compound & space group & method & result \\
\hline
C$_{13}$H$_{13}$IO$_{4}$S & P$\bar{1}$ & r2SCAN+rVV10 & field gradient Vzz (S) -20.1 ×10²¹ V/m²; field gradient's asymmetry (S) 0.24; quadrupole coupling size (S) 33.7 MHz; highest NQR line (S) 17.0 MHz; field gradient Vzz (I) 107 ×10²¹ V/m²; field gradient's asymmetry (I) 0.06 \\
NaCaBeF5 & C2/c & r2SCAN shifted to the HSE06 gap & refractive index at long wavelengths 1.35; electronic permittivity 1.83; refractive index at 589 nm 1.36; birefringence at long wavelengths 0.016; birefringence at 589 nm 0.017; Abbe number 110 \\
AuIn3Ga3Ge2 & P-62m & r2SCAN & electrons per atom (filled shells, Ge 4p) 2.7; band centre from the Fermi level (filled shells, Ge 4p) -3.45 eV \\
Y2Au3Ge & Pmm2 & r2SCAN & nearest neighbours (Au–Ge) 2.55 Å; nearest neighbours (Au–Au) 2.71 Å; nearest neighbours (Y–Au) 3.08 Å \\
La3 Mg1 Sc1 & C2/m & r2SCAN & nearest neighbours (La–La) 3.38 Å; nearest neighbours (Sc–Mg) 3.38 Å; nearest neighbours (Sc–Sc) 3.38 Å; nearest neighbours (La–Sc) 3.45 Å \\
trirutile LiNbWO$_{6}$ & - & r2SCAN shifted to the HSE06 gap & refractive index at long wavelengths 2.24; electronic permittivity 5.00; refractive index at 589 nm 2.32; birefringence at long wavelengths 0.056; birefringence at 589 nm 0.069; Abbe number 21 \\
La1 Mg9 Pt2 & I4$_{1}$/amd & r2SCAN & states at Fermi level with spin-orbit coupling 0.59 per eV per atom; cohesive energy with spin-orbit coupling 2.88 eV/atom \\
Au1 Mg1 Pt1 & Cmcm & r2SCAN & mean Bader charge (Mg) 1.64 e; mean Bader charge (Pt) -0.78 e; mean Bader charge (Au) -0.86 e \\
Au2 Ti5 V1 & P$\bar{4}$m2 & r2SCAN & resistivity times mean free path along worst axis 35.9 ×10⁻¹⁶ Ω m² \\
MgCdSe2 & P3m1 & r2SCAN+rVV10 & field gradient Vzz (Mg) 1.33 ×10²¹ V/m²; field gradient's asymmetry (Mg) 0.00; quadrupole coupling size (Mg) 6.41 MHz; highest NQR line (Mg) 1.92 MHz; field gradient Vzz (Cd) -8.79 ×10²¹ V/m²; field gradient's asymmetry (Cd) 0.00 \\
Ag2 Cl2 F1 & Cc & r2SCAN & magnetic moment 0.13 μB per atom \\
Sr4Bi4Mn2Nb4O23 & C2/m & HSE06 & calculated band gap 2.14 eV \\
In5 Mg1 Sr6 & Immm & r2SCAN & formation energy -0.47 eV per atom \\
Ga1 Li1 Mo2 O8 & P$\bar{1}$ & r2SCAN shifted to the HSE06 gap & refractive index at 589 nm (at 55° from a) 2.03; refractive index at 589 nm (at 32° from b) 2.03; refractive index at 589 nm (at 27° from c) 2.09 \\
Au1 Co2 V2 & P4/mbm & r2SCAN & unscreened plasma energy of free electrons 2.87 eV; least unscreened plasma energy over polarisations 2.35 eV; lowest plasmon 11.50 eV; sunlight absorbed by an opaque piece 40 %; daylight through a 10 nm film 12 %; width of hyperbolic range 0.00 eV \\
C2 S1 Zr4 & R$\bar{3}$m & r2SCAN & magnetic moment 0.04 μB per atom \\